Simulation summary

An O atom (bonded to 1 In and 2 Ga; 1.73 Å from the defect) at interstitial H (charge +1; as a hydroxyl; nearest metals Ga at 2.4 Å, Zn at 2.6 Å, Ga at 2.6 Å, In at 2.7 Å and In at 2.7 Å) in amorphous InGaZnO4 (cooled at 270 K/ps) was studied in r2SCAN meta-GGA (remark: not checked against measurements; a learned potential made the glass; without the cell's charged background, about 0.2 eV higher per unit of positive charge; with the core hole its sign may differ), where its O 1s BE shift (initial state only) vs. mean O BE of the defect-free film equals 0.45 eV and its initial-state chemical shift of the O 1s XPS binding energy from the same atom's defect-free value equals 0.42 eV.